DFT results

DFT (PBEsol) predicts that LaYSc$_2$O$_6$ (P-3m1) (shear strain of +3.6% between the [11-20] and [0001] directions) has an E$_{strain}$ of 4.656 meV/atom and a σ$_{shear}$ of 2.950 GPa. MACE-MPA-0 (machine-learned potential) predicts that In2S3 (R-3c) (+0.8% biaxial strain in the (0001) plane) has an E$_{strain}$ of 1.259 meV/atom and a ⟨σ$_∥$⟩ (tension positive) of 1.103 GPa. PET-OMAD-S+D3(BJ) (machine-learned potential) predicts that ordered Sn$_{0.5}$Si$_{0.5}$C (P6$_3$mc) (-0.8% equibiaxial strain in (0001)) has an E$_{strain}$ of 1.996 meV/atom and a ⟨σ$_∥$⟩ (tension positive) of -3.159 GPa. DFT (PBE) predicts that WO3 (Cmcm) (+2.4% uniaxial strain along [001]) has an E$_{strain}$ of 8.912 meV/atom and a uniaxial stress (tension positive) of 8.632 GPa. DFT (PBE) gives Ge2Sb2Te5 (Cm) (+2% uniaxial strain along [001]) an E$_{strain}$ of 1.891 meV/atom and a uniaxial stress (tension positive) of 0.909 GPa. PET-MAD-S 1.6 (machine-learned potential) predicts that Ti$_2$VTa$_2$C$_5$ (R-3m) (-1.5% equibiaxial strain in (0001)) has an E$_{strain}$ of 6.385 meV/atom and a ⟨σ$_∥$⟩ (tension positive) of -6.790 GPa. CHGNet 0.3.0 (machine-learned potential) predicts that CuGaW$_2$O$_8$ (P2) (+1.5% equibiaxial strain in (100)) has an E$_{strain}$ of 2.804 meV/atom and a ⟨σ$_∥$⟩ (tension positive) of 2.679 GPa. PBE+D4 predicts that SrCu$_2$O$_2$ (I4$_1$/amd) (+2% (110) biaxial strain, out-of-plane dimension fixed) has an E$_{strain}$ of 7.452 meV/atom and a ⟨σ$_∥$⟩ (tension positive) of 3.785 GPa. DFT (PBE) gives Mg$_7$Ta (Fm-3m) ([001] axis strained by +3%, remaining dimensions unchanged) an E$_{strain}$ of 3.983 meV/atom and a uniaxial stress (tension positive) of 2.015 GPa. SevenNet-0+D3(BJ) (machine-learned potential) predicts that CoGa$_2$O$_4$ (cobalt gallate) (Fd-3m) (ε_[110] = +1%, uniaxial) has an E$_{strain}$ of 0.481 meV/atom and a uniaxial stress (tension positive) of 1.444 GPa. PET-OMat-S (machine-learned potential) predicts that B20 RuGe (P213) (+3% biaxial strain in the (001) plane, other dimensions held) has an E$_{strain}$ of 27.64 meV/atom and a ⟨σ$_∥$⟩ (tension positive) of 9.331 GPa. DFT (PBEsol) gives BaSrTi$_2$O$_6$ (BST 50/50) (P4/mmm) (ε_[001] = -1%, uniaxial) an E$_{strain}$ of 1.133 meV/atom and a uniaxial stress (tension positive) of -2.910 GPa. WC predicts that fluorite-type cobalt disilicide (Fm-3m) (ε_[111] = -3%, uniaxial) (remark: doubtful) has an E$_{strain}$ of 9.382 meV/atom. PET-OMat-S+D3(BJ) (machine-learned potential) predicts that ordered Sc$_{0.6}$Ga$_{0.4}$N (I4/mmm) (+2.4% (001) biaxial strain, out-of-plane dimension fixed) has an E$_{strain}$ of 16.82 meV/atom and a ⟨σ$_∥$⟩ (tension positive) of 9.727 GPa. DFT (PBEsol) predicts that MgLa$_2$O$_4$ (I4/mmm) (+1.6% (001) biaxial strain, out-of-plane dimension fixed) has an E$_{strain}$ of 6.406 meV/atom and a ⟨σ$_∥$⟩ (tension positive) of 4.643 GPa. DFT-LDA predicts that ZnO (P4/mmm) (+2.4% biaxial strain in the (001) plane, other dimensions held) has an E$_{strain}$ of 24.79 meV/atom. DFT (PBE) gives Ca3Al2N4 (C2/c) (+1% uniaxial strain along [001]) an E$_{strain}$ of 0.531 meV/atom and a uniaxial stress (tension positive) of 1.348 GPa. rigid-ion Morse (force field) gives ordered Mg$_{0.25}$Zn$_{0.75}$O (Amm2) (ε_[001] = +1.5%, uniaxial) an E$_{strain}$ of 0.930 meV/atom and a uniaxial stress (tension positive) of 1.642 GPa. SevenNet-l3i5 (machine-learned potential) gives TaVTe$_8$ (P422) (+1.2% equibiaxial strain in (110)) an E$_{strain}$ of 1.025 meV/atom and a ⟨σ$_∥$⟩ (tension positive) of 0.417 GPa. PBE+D3(BJ) gives HfPtSe$_4$ (P2/m) (+3% equibiaxial strain in (100)) an E$_{strain}$ of 13.38 meV/atom and a ⟨σ$_∥$⟩ (tension positive) of 3.198 GPa. SevenNet-0 (machine-learned potential) gives Co$_2$PdPtNi$_2$ (P3m1) (ε_[0001] = -0.8%, uniaxial) an E$_{strain}$ of 0.771 meV/atom and a uniaxial stress (tension positive) of -2.409 GPa. SevenNet-0+D3(BJ) (machine-learned potential) predicts that Rh$_2$O$_3$ (dirhodium trioxide) (R-3c) (-0.8% equibiaxial strain in (0001)) has an E$_{strain}$ of 0.825 meV/atom and a ⟨σ$_∥$⟩ (tension positive) of -1.550 GPa. PET-MAD-S 1.6 (machine-learned potential) predicts that ZrTiVSi$_3$ (Amm2) (shear strain of +2.25% between the [001] and [010] directions) has an E$_{strain}$ of 2.234 meV/atom and a σ$_{shear}$ of 2.028 GPa. PET-OMAD-S (machine-learned potential) predicts that ZrW$_2$MoN$_4$ (P2/m) (-3% (001) biaxial strain, out-of-plane dimension fixed) has an E$_{strain}$ of 45.67 meV/atom and a ⟨σ$_∥$⟩ (tension positive) of -25.37 GPa. r2SCAN meta-GGA gives a two-dimensional (2D) nanosheet of NiTe (nickel monotelluride) (biaxially strained in plane by +3.6%) (remark: doubtful) an E$_{strain}$ of 11.55 meV/atom. r2SCAN meta-GGA gives Hg$_2$ZnTe$_3$ (C2) (+1% equibiaxial strain in (100)) an E$_{strain}$ of 0.496 meV/atom and a ⟨σ$_∥$⟩ (tension positive) of 0.264 GPa. PET-MAD-S 1.6 (machine-learned potential) predicts that CuGaSe2 (Pmn21) (-1% biaxial strain in the (100) plane) has an E$_{strain}$ of 1.637 meV/atom and a ⟨σ$_∥$⟩ (tension positive) of -1.165 GPa. DFT-LDA predicts that Li$_2$ZnSnS$_4$ (I-42m) (ε_[100] = -1.5%, uniaxial) has an E$_{strain}$ of 0.406 meV/atom and a uniaxial stress (tension positive) of -0.431 GPa. DFT (PBEsol) predicts that Sn$_5$Ge$_6$Si$_3$ (R3m) (-1.5% equibiaxial strain in (0001)) has an E$_{strain}$ of 5.499 meV/atom and a ⟨σ$_∥$⟩ (tension positive) of -2.192 GPa. PET-MAD-S 1.6 (machine-learned potential) gives Ga$_3$Al$_3$N$_4$P$_2$ (Cm) (-3.6% (001) biaxial strain, out-of-plane dimension fixed) an E$_{strain}$ of 38.14 meV/atom and a ⟨σ$_∥$⟩ (tension positive) of -13.47 GPa. PET-OMat-S (machine-learned potential) gives ZrNb$_5$CN$_5$ (P3m1) (ε_[11-20] = +1%, uniaxial) an E$_{strain}$ of 1.324 meV/atom and a uniaxial stress (tension positive) of 3.895 GPa. GFN1-xTB (tight binding) gives Bi2Te3 (R-3m) (+2.4% biaxial strain in the (0001) plane, other dimensions held) an E$_{strain}$ of 12.70 meV/atom and a ⟨σ$_∥$⟩ (tension positive) of 2.529 GPa.